VCrFeSi [F-43m], (110) surface, 8.0 Å film by rMS-RPBEl (remark: doubtful) => workfunction 4.48 eV
TiCa6O8 [Fm-3m, no. 225], neutral vacant calcium site, periodic cell with 30 atoms by HSE06 => theoretical max. energy gap near EF 3.481 eV, theoretical energy of the lowest unoccupied state relative to the highest occupied state 0.447 eV, net μ_spin per cell 2 Bohr magnetons, maximum site-projected spin moment 0.439 Bohr magnetons
PdRb2H4 [P42/mnm, no. 136] by r2SCAN => electron band mass 0.96 m₀
AlGa6N7 [Cm, no. 8], neutral vacant gallium site (site 1 of 6), relative to the pure elements, supercell of 28 atoms by PET-OMat-S (machine-learned potential) => formation enthalpy 7.13 eV
Y3PBi2 [P-3m1], (10-10) surface, 14.6 Å film by AM05 (remark: doubtful: it includes the strain energy of another functional's geometry) => specific surface energy 1.30 J m-2
Hf2PtAl2 [P4/mbm], Ga substituting for Al, 1 in 16 by PBEsol => substitutional energy -0.17 eV
NbBi2NaO6(010) surface [P21/c, no. 14], 6.0 Å thick layer by GAM (remark: doubtful: it includes the strain energy of another functional's geometry) => specific surface energy 0.32 J m-2
LaCu2P2 [I4/mmm] by r2SCAN => density of states N(E) averaged over approximately EF ± 0.2 eV 0.318 states/eV per atom
FeSbSe [P21/c] by MS-PBEl (remark: doubtful: it includes the strain energy of another functional's geometry) => formation energy -0.24 eV atom⁻¹
Mo3W2Nb2(100) surface [C2/m, no. 12], 9.9 Å thick layer by r2SCAN => average nearest-neighbor distance 2.685 Å, separation of the film's two opposite outermost atomic planes 8.953 Å, shortest interatomic contact 2.638 Å
PdPt3Hf2(110) surface [P4mm, no. 99], 7.2 Å thick layer by HSE06 => theoretical bandgap energy 0.00 eV
Rb2CuAuCl2Br4 [I4/mmm], (100) surface, 14.8 Å film by PBEsol => E_vac − E_CBM 5.24 eV
Pu4SO3F4 [I-42m, no. 121] by SevenNet-l3i5 (machine-learned potential) => mean atomic volume 16.3 A^3/atom
AlZnCu2Te4 [I-42m, no. 121], chlorine substitutional on tellurium, on 1 of 16 sublattice sites by r2SCAN => substitutional energy -0.93 eV
SnAg5Sc6(001) surface [Immm, no. 71], 14.4 Å thick layer by PBEsol => density of states N(E) averaged over approximately EF ± 0.2 eV 0.987 states/eV per atom
NiCo2Rh [P4mm, no. 99] by r2SCAN => total magnetic moment per atom 1.37 μB per atom
TaNb3P8 [P1] by M06-SX (remark: doubtful: it includes the strain energy of another functional's geometry) => mixing energy relative to NbP2 and TaP2 in the C2/m structure 0.021 meV per atom
HgAlBSnO6 [R3] by r2SCAN => electron band mass 0.34 m₀
Ga2InBa5 [Fmmm, no. 69], tin substitutional on gallium, on 1 of 8 sublattice sites by HSE06 => substitutional energy -1.02 eV
GaAl2PAs2 [Immm], (001) surface, 11.3 Å film by HSE06 => theoretical bandgap energy 0.00 eV
TaMo5 [P-3m1], (10-10) surface, 11.6 Å film by HSEsol+SOC => theoretical bandgap energy 0.00 eV
Ta2NbN3 [P-6], Mo substituting for Nb, 1 in 6 by r2SCAN => substitutional energy 2.44 eV
ZrFr4Te4 [Fmm2, no. 42] by HSE06 => theoretical bandgap energy 2.87 eV
AuAg5 [P4/mmm], (110) surface, 4.1 Å film by HSE06 => theoretical bandgap energy 0.00 eV